First-principles data

- VPbNO₂ in P4/mmm, same cell size and shape as PbTaNO₂: DFT-r2SCAN total magnetic moment per atom 0.00 μB/atom
- In₅HgY₆ in Cmmm: DFT-PBEsol DOS within ~0.4 eV of E_F 0.620 states/eV per atom